First-principles data

## Ti4GaAlN2 [No. 187], neutral titanium vacancy (site 1 of 2), periodic cell with 32 atoms
r²SCAN results
average outward displacement of the defect's nearest neighbors: 0.083 angstrom
maximum atomic displacement in the host lattice: 0.083 angstrom

## Hf2Pt2AlSb [No. 43], neutral hafnium-on-platinum antisite defect, periodic cell with 24 atoms
r²SCAN results
average outward displacement of the defect's nearest neighbors: 0.094 angstrom
maximum atomic displacement in the host lattice: 0.490 angstrom

## Ba2Au4Ga3Sn [No. 115], neutral gallium vacancy (4-fold site), periodic cell with 30 atoms
r²SCAN results
average outward displacement of the defect's nearest neighbors: 0.171 angstrom
maximum atomic displacement in the host lattice: 0.205 angstrom

## Cd3HgS4 [No. 1], neutral sulfur vacancy (site 1 of 8), periodic cell with 32 atoms
r²SCAN results
average outward displacement of the defect's nearest neighbors: -0.108 angstrom
maximum atomic displacement in the host lattice: 1.411 angstrom